Computed values

At the r2SCAN+rVV10 level, Tm-doped monoclinic Hf0.5Zr0.5O2 (P21/c) with Tm on 12.5% of cation sites and charge-compensating vacancies on 3.12% of O sites (0 GPa, Hf14Zr14Tm4O62 quasirandom supercell, single configuration) shows a monoclinic angle of 99.0 degrees and a volume per cation site of 35.20 Å³.

According to r2SCAN+rVV10, monoclinic (P21/c) Hf0.5Zr0.5O2 with Tm on 6.25% of the cation sites and compensating vacancies on 1.56% of the O sites (stress-free, one quasi-random Hf15Zr15Tm2O63 cell) has a monoclinic angle of 99.2 degrees and a volume per cation site of 35.05 Å³.